Computed values

Al4N2PAs (space group P-42m) was studied in HSE06, where its density of states within about 0.2 eV of the Fermi energy equals 0.071 states/eV per atom.
Within r2SCAN, Ti2GaN (space group No. 160) is found to have a density of states within about 0.2 eV of the Fermi energy of 0.446 states/eV per atom and a Fermi velocity averaged over the Fermi surface of 3.591 10⁵ m/s.
Cu3Ir4Sn2 (space group No. 164) (on the lattice of Cu3Ir4Ge2) was studied in HSE06, where its density of states within about 0.2 eV of the Fermi energy equals 0.369 states/eV per atom.
Within HSE06, HfTaCu (space group No. 107) is found to have a density of states within about 0.2 eV of the Fermi energy of 0.741 states/eV per atom and a Fermi velocity averaged over the Fermi surface of 4.290 10⁵ m/s.